harmonic transition-state theory on r2SCAN+rVV10//rev-vdW-DF2 predicts that the reaction Mo(HF)NF* → MoNF* + HF* on Mo/N-terminated β-Mo2N(001) (remark: the same calculation in rev-vdW-DF2 missed its lab check on barriers; a lower minimum than the products' lies just after the saddle; no saddle, as the path falls straight to the products) has a log₁₀(k_−1/s⁻¹), reverse step, per site with θ = 1 for each reacting adsorbate, T = 300 °C of 9.1.

ωB97X-D3(BJ) predicts that gaseous LaH (name: lanthanum monohydride) has a ZPE of 0.088 eV and a harmonic vibrational wavenumber of 1419 cm⁻¹.